First-principles data

gaseous Zr(vinyl)(OMe)3, name: trimethoxo(vinyl)zirconium by PBE0-D3(BJ)//ωB97X-D3(BJ) (remark: not checked against measurements; the ion is at best metastable) => adiabatic electron affinity -0.24 eV, anion vertical detachment energy 0.74 eV
gaseous iPrCp, name: isopropylcyclopentadienyl radical by ωB97M-V//ωB97X-D3(BJ) => adiabatic electron affinity 1.71 eV
gaseous CF2Cl2, name: dichlorodifluoromethane by ωB97M-V//ωB97X-D3(BJ) (remark: not checked against measurements) => adiabatic electron affinity (the anion is much stretched) 0.62 eV, anion vertical detachment energy (the anion is much stretched) 3.05 eV
gaseous TaH2F2, name: difluorodihydridotantalum by PBE0-D3(BJ)//ωB97X-D3(BJ) (remark: not checked against measurements; a ground state's spin is unsure) => adiabatic electron affinity 0.60 eV, anion vertical detachment energy 1.22 eV
gaseous SiCl(OH)3, name: chlorotrihydroxysilane by B2GP-PLYP-D3(BJ)//ωB97X-D3(BJ) (remark: not checked against measurements; the ion is at best metastable) => adiabatic electron affinity (the anion is in loosely held pieces) -0.24 eV, anion vertical detachment energy (the anion is in loosely held pieces) 4.05 eV
gaseous SiH2Me, name: dihydrido(methyl)silicon by r2SCAN-D4//ωB97X-D3(BJ) (remark: this method's mean absolute error is over its lab check's limit) => adiabatic electron affinity 0.97 eV
gaseous CHF2CHF2, name: 1,1,2,2-tetrafluoroethane by PBE0-D3(BJ)//ωB97X-D3(BJ) (remark: not checked against measurements; the ion is at best metastable) => adiabatic electron affinity (the anion is in loosely held pieces) -0.44 eV, anion vertical detachment energy (the anion is in loosely held pieces) 4.20 eV
gaseous GeMe3(NCO), name: (isocyanato)trimethylgermane by B2GP-PLYP-D3(BJ)//ωB97X-D3(BJ) (remark: not checked against measurements; the ion is at best metastable; a dipole-bound anion wouldn't show in this basis) => adiabatic electron affinity -0.79 eV
gaseous SiH2FI, name: fluoroiodosilane by ωB97M-V//ωB97X-D3(BJ) (remark: not checked against measurements) => adiabatic electron affinity 0.42 eV, anion vertical detachment energy 2.36 eV
gaseous TeO2F2, name: difluorodioxotellurium by CCSD(T)//ωB97X-D3(BJ) => adiabatic electron affinity 3.09 eV
gaseous ZrF2(NMe2)2, name: bis(dimethylamido)difluorozirconium by PBE0-D3(BJ)//ωB97X-D3(BJ) (remark: not checked against measurements; the ion is at best metastable; a dipole-bound anion wouldn't show in this basis) => adiabatic electron affinity -0.08 eV
gaseous Ru(PhEt)(cod), name: (1,5-cyclooctadiene)(ethylbenzene)ruthenium by r2SCAN-D4//ωB97X-D3(BJ) (remark: not checked against measurements; the ion is at best metastable; a dipole-bound anion wouldn't show in this basis) => adiabatic electron affinity -0.18 eV
gaseous Zn(allyl)Me, name: (allyl)(methyl)zinc by ωB97M-V//ωB97X-D3(BJ) (remark: not checked against measurements; the ion is at best metastable) => adiabatic electron affinity -0.29 eV, anion vertical detachment energy 0.35 eV
gaseous CuCl(NCMe), name: (acetonitrile)chlorocopper by PBE0-D3(BJ)//ωB97X-D3(BJ) (remark: not checked against measurements) => adiabatic electron affinity 0.49 eV, anion vertical detachment energy 1.58 eV
gaseous Ru(EtCp)(dmpd), name: (2,4-dimethylpentadienyl)(ethylcyclopentadienyl)ruthenium (DER) by B2GP-PLYP-D3(BJ)//ωB97X-D3(BJ) (remark: not checked against measurements; the ion is at best metastable) => adiabatic electron affinity (the anion is rearranged) -0.67 eV, anion vertical detachment energy (the anion is rearranged) 1.15 eV
gaseous SiMe2Cl, name: chlorodimethylsilicon by PBE0-D3(BJ)//ωB97X-D3(BJ) (remark: this method's mean absolute error is over its lab check's limit) => adiabatic electron affinity 1.36 eV